Computed values

Compound & Space group & Theory & Spectral reflectance R(λ) at 450 nm [%] & Spectral reflectance R(λ) at 550 nm [%] & Spectral reflectance R(λ) at 633 nm [%] & Spectral reflectance R(λ) at 650 nm [%] \\
\hline
Zr$_3$Cu$_4$Al$_2$ & C2/m & r2SCAN meta-GGA & 45 & 47 & 53 & 53 \\
ScHf$_2$NbN$_4$ & P2/m & r2SCAN meta-GGA & 57 & 77 & 82 & 82 \\
Sr3AgAl3 & C2/m & r2SCAN meta-GGA & 52 & 49 & 53 & 54 \\
Ba$_6$Au$_5$ & Immm & r2SCAN meta-GGA & 26 & 37 & 45 & 48 \\
ordered AmZr0.5Ti0.5O3 & #87 & r2SCAN+U & 19 & 20 & 16 & 14 \\
YPt$_8$ & I4/mmm & r2SCAN meta-GGA & 54 & 61 & 68 & 68 \\
ScIn2Sn & P4/mmm & r2SCAN meta-GGA & 63 & 68 & 69 & 69 \\
BaMgIn & P4/nmm & r2SCAN meta-GGA & 46 & 54 & 51 & 51 \\